With r2SCAN+rVV10, we obtain for radium bismuth oxide (RaBi2O4) (#12) a CB effective mass m_n* within the layers of 0.37 m0, an electron DOS mass m_de of 1.1 m0, a conduction band effective density of states N_c at 300 K of 2.8e+19 cm^-3, a spacing of the two lowest CBs of 0.43 eV, a hole effective mass of 2.1 m0 and an in-plane effective mass of holes of 2.0 m0.

With r2SCAN+rVV10, we obtain for AlIn2SbSe6 (#15) a CB effective mass m_n* within the layers of 0.32 m0, an electron DOS mass m_de of 0.97 m0, a conduction band effective density of states N_c at 300 K of 2.4e+19 cm^-3, a spacing of the two lowest CBs of 0.39 eV, a hole effective mass of 1.3 m0 and an in-plane effective mass of holes of 1.3 m0.

With r2SCAN+rVV10, we obtain for GePH (#36) a CB effective mass m_n* within the layers of 0.24 m0, an electron DOS mass m_de of 0.31 m0, a conduction band effective density of states N_c at 300 K of 4.4e+18 cm^-3, a spacing of the two lowest CBs of 1.52 eV, a hole effective mass of 0.81 m0 and an in-plane effective mass of holes of 0.73 m0.

Calculations on lithium manganese bromide (LiMnBr4) (#2) with r2SCAN+U+rVV10 yield a CB effective mass m_n* within the layers of 1.9 m0, an electron DOS mass m_de of 6.7 m0, a conduction band effective density of states N_c at 300 K of 4.4e+20 cm^-3, an energy of the next same-spin conduction band above the lowest conduction band of 2.70 eV, a hole effective mass of 1.8 m0 and an in-plane effective mass of holes of 1.9 m0.

With r2SCAN+rVV10, we obtain for IrS2H (#11) a CB effective mass m_n* within the layers of 0.42 m0, an electron DOS mass m_de of 1.0 m0, a conduction band effective density of states N_c at 300 K of 2.5e+19 cm^-3, a spacing of the two lowest CBs of 0.38 eV, a hole effective mass of 1.0 m0 and an in-plane effective mass of holes of 0.93 m0.

With r2SCAN+rVV10, we obtain for YLaNBr3 (#12) a CB effective mass m_n* within the layers of 1.8 m0, an electron DOS mass m_de of 1.6 m0, a conduction band effective density of states N_c at 300 K of 5.3e+19 cm^-3, a spacing of the two lowest CBs of 1.21 eV, a hole effective mass of 2.4 m0 and an in-plane effective mass of holes of 1.6 m0.

With r2SCAN+rVV10, we obtain for C14H16CdN2O6 (P21/c) a CB effective mass m_n* within the layers of 14 m0, an electron DOS mass m_de of 15 m0, a conduction band effective density of states N_c at 300 K of 1.4e+21 cm^-3, a spacing of the two lowest CBs of 0.00 eV, a hole effective mass of 4.3 m0 and an in-plane effective mass of holes of 3.3 m0.

With r2SCAN+rVV10, we obtain for C12H12AgN3O5 (P-1) a CB effective mass m_n* within the layers of 12 m0, an electron DOS mass m_de of 5.5 m0, a conduction band effective density of states N_c at 300 K of 3.3e+20 cm^-3, a spacing of the two lowest CBs of 0.11 eV, a DOS effective mass m*_DOS (holes) of 16 m0 and a 300 K effective density of valence-band states N_V of 1.6e+21 cm^-3.